Computed values

Compound	Symmetry	Case	Theory	Result	experiment
tetragonal CsO₂	I4/mmm	-	r2SCAN meta-GGA	cell length a 4.369 Å; c-axis length 7.241 Å; ρ 3.962 g/cm^3; mean NN distance 1.871 Å	a = 6.293 Å (tetragonal), density 3.77 g/cm³ (292 K, pycnometry in toluene)
AlMoNbNi	F4̄3m	-	HSE06 hybrid DFT	cell volume per atom 14.6 Å³ per atom	-
Hf₂S₂Se₄Zr	Cm	-	HSE06 hybrid DFT	computed VBM–CBM gap 1.35 eV	-
Sr2NiCuSb2	P-6m2	+1.2% biaxial strain in the (0001) plane	HISS+SOC	mean density of states in a window of roughly ±0.2 eV centred on EF 0.218 states/eV per atom; strain energy Es 3.530 meV per atom; average in-plane stress (σxx + σyy)/2 (tensile > 0) 1.795 GPa	-